Simulation summary

clean NiAl(110), O atom (bonded to C; O-C 1.15 Å; one of 2 alike) of intact adsorbed Co(CO)3(NO), adsorbed at a surface density of 1.08 × 10¹⁴ per cm² / r2SCAN on r2SCAN+rVV10 geometries / O Bader charge (ground state): -1.13 e / net Bader charge of the core-ionized oxygen atom, core-hole charge included: -0.73 e / core-hole-induced increase in the adsorbate's Bader electron count (overestimates CT): 0.86 / initial-state ΔBE(O 1s) range across like atoms (max − min): 0.12 eV
gaseous triisopropoxyborane (B(OiPr)3), O atom (bonded to B and C; one of 3 alike), gas phase, single molecule / r2SCAN on r2SCAN+rVV10 geometries / O Bader charge (ground state): -1.38 e / net Bader charge of the core-ionized oxygen atom, core-hole charge included: -0.78 e
monoclinic InGaZnO4 (space group P2/m), H–F defect pair (H_i–F_i), Ga and Zn ordered in rows, charge 0, atom: O with 1 H at 0.97 Å, 2 Ga at 1.84 to 2.06 Å and 1 F at 2.24 Å, 1.0 Å from the defect / r2SCAN / net Bader charge on O in the ground state: -1.29 e / Δq_Bader(O) relative to the pristine bulk: 0.01 e
Ru(0001), with a quarter layer of O in hcp hollows (2×2), surface O atom (bonded to 3 Ru, and to Hf of the adsorbate; 0.1 Å above the adsorbate-free surface's top heavy atom) beside intact adsorbed HfCp2Cl2, coverage 0.99 per nm² / r2SCAN on r2SCAN+rVV10 geometries / O Bader charge (ground state): -1.08 e / net Bader charge of the core-ionized oxygen atom, core-hole charge included: -0.76 e
hydroxylated (-111) surface of monoclinic HfO2 with 2.3 terminal and 2.3 bridging OH groups per nm², surface O atom (bonded to 3 Hf, and to Hf of the adsorbate; 1.4 Å below the adsorbate-free surface's top heavy atom) beside the adsorbed product of the step O-H* + O-Hf(NMe2)3* → (O)2Hf(NMe2)2* + HNMe2 (earlier: Hf(NMe2)4 binds at O-H and loses NMe2 as HNMe2), adsorbed at a surface density of 0.76 × 10¹⁴ per cm² / r2SCAN on r2SCAN+rVV10 geometries (remark: the product may have lower forms) / O Bader charge (ground state): -1.35 e / net Bader charge of the core-ionized oxygen atom, core-hole charge included: -0.82 e
amorphous Al2O3 with 7.2 OH groups/nm², surface O atom (bonded to 3 Al; accepting an H bond from O; 2.9 Å below the adsorbate-free surface's top heavy atom) beside reacted PCl3 (split into Cl2P (on O) and HCl (with H from the slab, with no bond to the surface)), adsorbed at a surface density of 0.90 × 10¹⁴ per cm² / r2SCAN on r2SCAN+rVV10 geometries (remark: one small patch, and a learned potential made the glass; the surface is metastable, as it has a lower form; other products may be lower) / O Bader charge (ground state): -1.64 e / net Bader charge of the core-ionized oxygen atom, core-hole charge included: -0.94 e
α-cristobalite SiO2(101) with 4.9 Q³ silanols/nm², surface O atom (bonded to H and Si, and to Al of the adsorbate; donating an H bond to O; 0.1 Å below the adsorbate-free surface's top heavy atom) beside intact adsorbed AlBr3, adsorbed at a surface density of 0.61 × 10¹⁴ per cm² / r2SCAN on r2SCAN+rVV10 geometries / O Bader charge (ground state): -1.56 e / net Bader charge of the core-ionized oxygen atom, core-hole charge included: -0.96 e
bare monoclinic ZrO2(-111), O atom (in ClMoO2; bonded to Mo, and to Zr of the surface; one of 2 alike) of the adsorbed product of the step MoO2Cl2 → MoO2Cl* + Cl*, coverage 0.75 per nm² / r2SCAN on r2SCAN+rVV10 geometries (remark: the product may have lower forms) / O Bader charge (ground state): -0.98 e / net Bader charge of the core-ionized oxygen atom, core-hole charge included: -0.65 e / core-hole-induced increase in the adsorbate's Bader electron count (overestimates CT): 0.37 / initial-state ΔBE(O 1s) range across like atoms (max − min): 0.30 eV
cubic Y2O3 (space group Ia-3), Sn substitutional on Y (Sn_Y), charge -1, on the Y site with 6 O at 2.28 Å, atom: O with 3 Y at 2.17 to 2.27 Å and 1 Sn at 2.55 Å, 2.5 Å from the defect / r2SCAN / net Bader charge on O in the ground state: -1.43 e / Δq_Bader(O) relative to the pristine bulk: 0.04 e
TiAl3 (space group I4/mmm), O trapped at a vacancy of Al, the lowest of the inequivalent Al sites, O next to 2 Al and 2 Ti / r2SCAN / q_Bader(O): -1.64 e / V_Bader(O): 12.8 Å³
bare RuAl(110), O atom (in C6H15O3Si; bonded to C and Si, and to Ru of the surface) of reacted Si(OEt)4 (split into C6H15O3Si (on Al and Ru) and C2H5O (on Al and Ru)), coverage 1.00 per nm² / r2SCAN on r2SCAN+rVV10 geometries (remark: other products may be lower) / O Bader charge (ground state): -1.35 e / net Bader charge of the core-ionized oxygen atom, core-hole charge included: -0.82 e / core-hole-induced increase in the adsorbate's Bader electron count (overestimates CT): 0.61
rutile SnO2, vacancy–In defect pair (V_O–In_Sn), charge +1, atom: O with 2 Sn at 1.99 to 2.12 Å and 1 In at 2.09 Å, 2.1 Å from the defect / r2SCAN / net Bader charge on O in the ground state: -1.25 e / Δq_Bader(O) relative to the pristine bulk: 0.04 e
bare (001) surface of C54-TiSi2, O atom (in CO; bonded to C) of reacted CoCp(CO)2 (split into C5H5Co (on Si and Ti), CO (on Ti) and CO (on Si and Ti)), adsorbed at a surface density of 0.64 × 10¹⁴ per cm² / r2SCAN on r2SCAN+rVV10 geometries (remark: the thin slab distorts; the surface is metastable, as it has a lower form; other products may be lower) / O Bader charge (ground state): -1.17 e / net Bader charge of the core-ionized oxygen atom, core-hole charge included: -0.75 e / core-hole-induced increase in the adsorbate's Bader electron count (overestimates CT): 1.01
bare Si(100), with buckled dimers (p(2×2)), O atom (in C5O5W; bonded to C; O-C 1.15 Å; one of 3 alike) of reacted W(CO)6 (split into C5O5W (on Si) and CO (on Si)), coverage 0.85 per nm² / r2SCAN on r2SCAN+rVV10 geometries (remark: other products may be lower) / O Bader charge (ground state): -1.17 e / net Bader charge of the core-ionized oxygen atom, core-hole charge included: -0.72 e / core-hole-induced increase in the adsorbate's Bader electron count (overestimates CT): 0.29 / initial-state ΔBE(O 1s) range across like atoms (max − min): 0.35 eV
ZrSiO4 (space group I41/amd), vacancy of O next to a vacancy of Zr, charge -2 / r2SCAN / net atomic charge from Bader analysis for one O atom 5.2 Å from the center of the defect: -1.62 e
beta-Si3N4 (0001) (clean surface), O atom (bonded to 2 Si of the surface) of adsorbed atomic O, adsorbed at a surface density of 0.67 × 10¹⁴ per cm² / r2SCAN on r2SCAN+rVV10 geometries (remark: the surface is metastable, as it has a lower form; a bond of the surface opens) / O Bader charge (ground state): -1.61 e / net Bader charge of the core-ionized oxygen atom, core-hole charge included: -0.92 e / core-hole-induced increase in the adsorbate's Bader electron count (overestimates CT): 0.31